Calculated properties

Calculations on NaGe2Cl5 (C2) with rev-vdW-DF2 yield an E_form of -1.20 eV per atom.
Calculations on Be3MnN3 (C2221) with DFT (r2SCAN) yield an E_form of -0.88 eV per atom.
With r2SCAN+rVV10, we obtain for Na2LiYBi2 (P-4m2) an E_form of -0.68 eV per atom.
With DFT (r2SCAN), we obtain for Fe3Pb (Pm-3m) an E_form of 0.36 eV per atom.
With r2SCAN+rVV10, we obtain for CuMnOF2 (C2) an E_form of -1.96 eV per atom.
Calculations on Ag2SbF6 (F-43m) (non-spin-polarized) with DFT (r2SCAN) yield an E_form of -1.88 eV per atom.
Calculations on InAsF6 (R-3m) with hybrid DFT (HSE06) yield an E_form of -2.19 eV per atom.
With r2SCAN+D4, we obtain for (C4H7N)2(Br2) (P-1) an E_form of -0.08 eV per atom.
With r2SCAN+rVV10, we obtain for NiMn2VO6 (R3) an E_form of -2.10 eV per atom.
Calculations on YIrPtGa2 (P4/nmm) (no spin) with DFT (PBE) yield an E_form of -0.81 eV per atom.
With DFT (r2SCAN), we obtain for ErRh2Zn (Fm-3m) an E_form of -0.74 eV per atom.
With r2SCAN+rVV10, we obtain for Mn2CrCl7 (R-3m) an E_form of -1.50 eV per atom.
Calculations on CaMn2P2 (P-3m1) with DFT (r2SCAN) yield an E_form of -0.99 eV per atom.
With r2SCAN+rVV10, we obtain for PaCoGeH2 (P-6m2) an E_form of -0.49 eV per atom.
Calculations on Sc2Ti2O5Se2 (I4/mmm) with hybrid DFT (HSE06) yield an E_form of -2.86 eV per atom.
With DFT (r2SCAN), we obtain for Li2Si2O5 (C2/c) an E_form of -2.83 eV per atom. Experimentally, Li2Si2O5 (phase not stated) has a formation enthalpy of -2560.9 kJ/mol (single crystal, 298.15 K, solution calorimetry).
With r2SCAN+U, we obtain for FeO(OH) (I41md) an E_form of -1.38 eV per atom. Measurements on FeO(OH) (goethite (α), Pnma) find a formation enthalpy of -559.3 kJ/mol (298 K).
With r2SCAN+rVV10, we obtain for Cr3TiO6 (P1) an E_form of -2.65 eV per atom.
With hybrid DFT (HSE06), we obtain for ordered LiSr0.5Ca0.5F3 (R3) an E_form of -3.60 eV per atom.
With DFT (r2SCAN), we obtain for Tl2Ba2O5 (Cc) an E_form of -1.77 eV per atom.
Calculations on MgZr2 (I4/mmm) with DFT (r2SCAN) yield an E_form of 0.00 eV per atom.
With DFT (PBE), we obtain for Ir3Be5 (Cmmm) an E_form of -0.52 eV per atom.
Calculations on Ti2TaC2 (Cm) with DFT (r2SCAN) yield an E_form of -0.87 eV per atom.
Calculations on LaRhPb2 (Cmcm) with DFT (r2SCAN) yield an E_form of -0.61 eV per atom.